DFT results

When a B₂C₅Th₄(1 1 1) slab in C2/m is calculated with r²SCAN, the work function Φ is 2.71 eV. When the (11-2) surface of Cu13Si2 in P-1 is calculated with r2SCAN+rVV10, the work function Φ is 4.99 eV. When a PdSe₂Sn(0 1 0) slab in Pmn2₁ is calculated with r2SCAN+rVV10, the work function Φ is 5.16 eV. We ran r²SCAN on a Mo₃Si₃W₂(2 1 1) slab in Ibam and found that its work function Φ is 4.59 eV. We ran r²SCAN on a Hf₂InNb(1 1 0) slab in Cmcm and found that its work function Φ is 4.06 eV. When the (100) surface of Sc4AsSe3 in I4/mmm is calculated with r²SCAN, the work function Φ is 3.05 eV. When an As₄BrLa₅(3 1 0) slab in I4/m is calculated with r2SCAN+rVV10, the work function Φ is 2.77 eV. When an Al₃RuSc₂(10-10) slab in P6₃/mmc is calculated with r²SCAN, the work function Φ is 3.48 eV. We ran r2SCAN+rVV10 on a Se₄SnTa₂(0 1 0) slab in Imm2 and found that its work function Φ is 3.63 eV. When the (10-14) surface of Ti7Ni6 in R-3m is calculated with r²SCAN, the work function Φ is 3.77 eV. When a NbScSi(0 0 1) slab in P4/nmm is calculated with r²SCAN, the work function Φ is 2.71 eV. When a NbPd₇(4 0 1) slab in Cmmm is calculated with r²SCAN, the work function Φ is 4.92 eV.